Computed values

Calculations on trigonal CaS$_{12}$V$_2$W$_4$ (No. 162) with HSE yield a computed band gap of 1.3 eV.